First-principles data

Within LAK on r²SCAN geometries, a Ga atom (bonded to 4 O at 1.81 to 1.89 Å) in amorphous phase of In-Ga-Zn-O with 1:4:1 cation stoichiometry (sample 6, generated by quenching, no defect introduced) (remark: such values missed their lab check; a learned potential made the glass) is found to have a C_Q(⁷¹Ga) of -11.3 MHz.
Cleavage through a sheet of Cu on Ru sites in the (0001) plane of Ru (P63/mmc) (7.9 Cu per nm² or 1 per 2 primitive cells of the plane, neutral cell, cut between atomic planes 2.13 Å apart) was studied in DFT-r2SCAN (remark: r2SCAN probably overstates the clean faces' magnetism), where its unrelaxed E_sep (opening δ = 0.25 Å) equals 0.390 J/m2, its unrelaxed E_sep (opening δ = 0.45 Å) equals 0.980 J/m2, its unrelaxed E_sep (opening δ = 0.55 Å) equals 1.306 J/m2, its unrelaxed E_sep (opening δ = 0.65 Å) equals 1.633 J/m2, its unrelaxed E_sep (opening δ = 0.9 Å) equals 2.397 J/m2 and its unrelaxed E_sep (opening δ = 1.4 Å) equals 3.533 J/m2.
The etch step F2(g) → F (on 1 As) + F (on 1 Ga) (F2 breaking its F-F bond) on pristine GaAs(110) (in-plane cell area of 1.35 nm²) was studied in r²SCAN+rVV10 (remark: charges from the smooth valence density), where its net Bader charge on the atoms originating from the gas, with the products adsorbed equals -1.40 e.
Within HSE06 on r²SCAN geometries, InGaZnO4 in the R3m structure with 11.1% Mn occupancy of the Ga positions (dopant density 1.4×10²¹ cm⁻³) (Ga/Zn layer-ordered crystal, periodic neutral dopants, pristine r2SCAN cell, no SOC) (remark: not checked against measurements) is found to have an energy shift on doping of the lowest component of the split valence band maximum in the majority-spin channel of -0.167 eV, a spectral weight of the lowest level of the split valence band edge (majority spin) of 7 %, a ΔE on doping, 2nd-lowest split VBM level (majority spin) of 0.063 eV and a spectral weight of the second-lowest VBM-derived level (majority spin) of 83 %.
A hafnium–copper defect pair (Hf_Si–Cu_i) in α-quartz silicon dioxide (P3_221, no. 154) (charge 0, spin 1/2, about C1 symmetry, nucleus: O with 1 Si at 1.59 Å and 1 Hf at 1.98 Å, 2.56 Å from the atom with the most spin) was studied in DD-PBE0 on HSE06 geometries (remark: this charge is never the stable one), where its ¹⁷O isotropic hyperfine coupling constant equals -47.5 MHz, its A_dip(¹⁷O) (A∥ = A_iso + 2A_dip) equals -14.0 MHz, its oxygen-17 quadrupole coupling constant (QCC) equals -2.85 MHz and its Voronoi spin population of the atom equals 0.101 electrons.
Within rev-vdW-DF2, the cleavage of adsorbed SiOCH(CH3)2 into adsorbed CH3CH(CH3)O and one Si adatom on the (Si,Ti)-terminated (0001) face of Ti5Si3 (remark: this method missed its lab check; the program warned about an electronic state) is found to have a reaction barrier measured from the adsorbed reactant of 0.32 eV.
Within ωB97X-D3(BJ), gaseous Fe(CO)3(PF3) (name: tricarbonyl(trifluorophosphine)iron) (remark: a ground state's spin is unsure) is found to have a ∠(C–Fe–P)_max of 99 °.
Within HSE06 on r²SCAN geometries, a Zn atom (bonded to 4 O; 2.93 Å from the defect) at interstitial H (charge -1; as H on metal; nearest metals Zn at 1.7 Å, In at 2.0 Å, Zn at 2.7 Å, In at 2.8 Å and Zn at 2.9 Å) in amorphous In-Zn oxide (In:Zn = 1:2) (remark: such values missed their lab check; a learned potential made the glass; usually not the lowest form at this charge; includes a lasting rearrangement of the glass) is found to have a C_Q(⁶⁷Zn) of -22.0 MHz.
Within PBE0-D3(BJ)/SMD//B3LYP-D4, the oxidative attack of H2O2 together with NH3 on the Si–Si bond of the silicon model cluster SiF3-SiH3 in water (microsolvated by 3 additional waters, 1 M etchant with its components preassociated, oxidation via a stepwise route) (remark: this method missed its lab check; in ωB97M-V/SMD it lies below a neighboring minimum, so is no barrier from that side) is found to have a Gibbs free energy of the second transition state (H transfer) relative to the separated reactants at 25 °C of 25.6 kJ/mol.
aluminium nitride (F-43m, no. 216) (under [100] uniaxial tensile stress) was studied in DFT-r2SCAN (remark: past the first instability in r2SCAN), where its minimum acoustic wave modulus ρv_min² (22.5% strain in tension) equals -2.2 GPa, its minimum acoustic wave modulus ρv_min² (25% strain in tension) equals -5.2 GPa and its minimum acoustic wave modulus ρv_min² (40% strain in tension) equals -33.8 GPa.
Within transition-state theory on RPBE with PBEsol's prefactor, an isolated C adatom on Ir(110) (remark: the same calculation in r2SCAN+rVV10 missed its lab check on barriers) is found to have a jump rate per path along the easiest diffusion direction at 25 °C of 0.013 s⁻¹, a jump rate per path along the easiest diffusion direction at 100 °C of 13 s⁻¹, a jump rate per path along the easiest diffusion direction at 250 °C of 36000 s⁻¹ and a jump rate per path along the easiest diffusion direction at 400 °C of 2.9e+06 s⁻¹.
Within r²SCAN on HSE06 geometries, a silicon–titanium defect pair (SiHf–TiHf) in hafnium dioxide (Pca2_1, no. 29) (charge +1, spin 1/2, about C1 symmetry, nucleus: O with 1 Si at 1.86 Å and 2 Hf at 2.08 to 2.21 Å, 2.27 Å from the atom with the most spin) (remark: a lower, rearranged state exists; the electron may be partly the host's own; in a test radical the isotropic part was over 25% off the all-electron value) is found to have a ¹⁷O isotropic hyperfine coupling constant of -51.4 MHz and an A_dip(¹⁷O) (A∥ = A_iso + 2A_dip) of -39.6 MHz.
Boron at an interstitial site (B_i) in trimolybdenum silicide (Pm-3n, no. 223) (alternative low-energy configuration, B coordinated to 5 Mo and 2 Si, 1.51 Å from the closest Mo site of the defect-free lattice) was studied in DFT-r2SCAN, where its closest B-Mo contact equals 1.94 Å and its closest B-Si contact equals 2.23 Å.
Be on Ga's site next to interstitial Li in wurtzite GaN (P63mc) (in its lowest form at each charge) was studied in DFT-HSE06 (remark: not checked against measurements), where its lowest eigenvalue of the elastic dipole tensor in charge state 0 (positive for lattice expansion) equals -5.8 eV, its intermediate eigenvalue of the elastic dipole tensor in charge state 0 (positive for lattice expansion) equals -3.9 eV and its highest principal component of the elastic dipole tensor, P_max (charge state 0, positive for expansion of the host) equals -2.1 eV.
*Co(CO)3 decomposition to *Co(CO)2 + *CO over the Si-terminated (111) facet of CoSi2 already covered by 2.7 Co adatoms per nm² (A = 1.12 nm²) was studied in rev-vdW-DF2 (remark: this method missed its lab check on clean surfaces' barriers; the program warned about an electronic state), where its E_a,rev (from separately adsorbed products) equals 0.29 eV.
Within HISS, near-interface O vacancy in SiO2/Si(111) (at a depth of 4.5 Å in amorphous SiO2 from interface 1, 2-fold coordinated by Si) (remark: one site in one model; the same calculation in HSE06 missed its lab check) is found to have an effective U for charge state +1 of -1.18 eV.